DFT results

Compound; Symmetry; Case; Functional; Remark; Result
Hf4CuZn3; P4/mmm; -; r2SCAN+SOC; -; DOS near EF (about ±0.4 eV) 0.685 states/eV per atom
triclinic K2Al2Se3S; P1; -; MN12-SX; -; "optical absorption threshold at 10 per micron 4.450 eV; reflectance at 589 nm 12.70 %; refractive index at 589 nm 2.107; imaginary part of the refractive index at 589 nm 0.000; refractive index at 193 nm 2.615; imaginary part of the refractive index at 193 nm 1.405"
Lu3TaO7; C2221; La substituting for Lu (7-fold site), 1 in 12; DFT-PBEsol; -; substitutional energy 0.35 eV
trigonal Ge3Si3N8; P3; neutral lithium interstitial, 28-atom cell, chemical potentials of the pure elements; optB88-vdW; -; formation enthalpy 0.46 eV
tetragonal Zr3Fe2Cu; P4/mmm; -; DFT-r2SCAN; -; "unit-cell edge length a 3.154 Å; c-axis lattice parameter 9.798 Å; mass density 7.647 g/cm^3; mean nearest-neighbour distance 2.751 Å; smallest interatomic separation 2.738 Å"
tetragonal LiVO2; I4_1/amd; neutral native lithium interstitial, 32-atom supercell; DFT-HSE06; doubtful: the run may have ended in a false, metastable or unconverged electronic or spin state; "DOS near EF (about ±0.4 eV) 0.058 states/eV per atom; net magnetic moment of the simulation cell (spin only) 0.000 Bohr magnetons; highest spin magnetic moment among all atomic sites 1.679 Bohr magnetons"
tetragonal Nb14VSn; P4/mmm; neutral niobium-site vacancy (site 1 of 5), 32-atom cell, chemical potentials of the pure elements; optB88-vdW; doubtful: it includes the strain energy of another functional's geometry; formation enthalpy 2.20 eV
trigonal Ba3SrNb2O9; P-3m1; silicon dopant on an oxygen site (6-fold site), 1 of 18 replaced; DFT-r2SCAN; -; substitutional energy 8.84 eV
orthorhombic NbWMo2(100); Immm; 7.9 Å thick film; DFT-r2SCAN; -; work function φ 3.99 eV
orthorhombic Sr5MgZn2; Fmmm; zirconium dopant on a strontium site (9-fold site), 1 of 20 replaced; DFT-HSE06; -; substitutional energy 1.73 eV
orthorhombic InGaSe3; Cmc2_1; ultrathin sheet, 2-layer slab; r2SCAN+D3(BJ); -; energy of cleavage 0.29 J m⁻²
orthorhombic MgHg4SeTe4; Imm2; neutral selenium antisite on the mercury site (site 1 of 4), 30-atom supercell; DFT-HSE06; -; "calculated widest band gap in the vicinity of the Fermi level 0.952 eV; calculated energy gap between occupied and unoccupied states 0.952 eV"